{"compound": "TaAl", "space_group": "Cmcm", "method": "AM05", "density of states N(E) averaged over approximately EF ± 0.2 eV [states/eV per atom]": 0.478}
{"compound": "PtMg2Si", "space_group": "P63/mmc", "system": "keeping the Mg2PtAl lattice", "method": "LDA", "density of states N(E) averaged over approximately EF ± 0.2 eV [states/eV per atom]": 0.251}
{"compound": "Ga4BP4Sb", "space_group": "R3m", "method": "PBEsol", "density of states N(E) averaged over approximately EF ± 0.2 eV [states/eV per atom]": 0.122}
{"compound": "Cu3Ge (copper germanide)", "space_group": "Pm-3m", "method": "HSE12s", "density of states N(E) averaged over approximately EF ± 0.2 eV [states/eV per atom]": 0.236, "Fermi velocity averaged over the Fermi surface [10⁵ m/s]": 13.16}